Simulation summary

We ran r2SCAN on CaCuAu3 in I4mm and found that its absorption of a small sphere in water (400 to 700 nm) is 27 μm²/μm³ and its absorption of a small sphere in water (700 to 1350 nm) is 5.6 μm²/μm³.
When Y6MgIn5 in Cmmm is calculated with r2SCAN, the absorption of a small sphere in water (400 to 700 nm) is 15 μm²/μm³ and the absorption of a small sphere in water (700 to 1350 nm) is 3.4 μm²/μm³.
We ran r2SCAN on BaAu10Sb in Pmmm and found that its absorption of a small sphere in water (400 to 700 nm) is 20 μm²/μm³ and its absorption of a small sphere in water (700 to 1350 nm) is 4.7 μm²/μm³.
When Mg2IrGe2 in C2/m is calculated with r2SCAN, the absorption of a small sphere in water (400 to 700 nm) is 17 μm²/μm³ and the absorption of a small sphere in water (700 to 1350 nm) is 6.9 μm²/μm³.
When Cu8AuZn4 in Pmm2 is calculated with r2SCAN, the absorption of a small sphere in water (400 to 700 nm) is 23 μm²/μm³ and the absorption of a small sphere in water (700 to 1350 nm) is 2.0 μm²/μm³.
We ran r2SCAN on La2PdAl in R3m and found that its absorption of a small sphere in water (400 to 700 nm) is 17 μm²/μm³ and its absorption of a small sphere in water (700 to 1350 nm) is 5.2 μm²/μm³.
We ran r2SCAN on ordered Ba0.5Ca0.5Ni2Si in P-6m2 and found that its absorption of a small sphere in water (400 to 700 nm) is 26 μm²/μm³ and its absorption of a small sphere in water (700 to 1350 nm) is 6.1 μm²/μm³.
We ran r2SCAN on Ti2S3 (titanium(III) sulfide) in P2_1/m and found that its absorption of a small sphere in water (400 to 700 nm) is 14 μm²/μm³ and its absorption of a small sphere in water (700 to 1350 nm) is 11 μm²/μm³.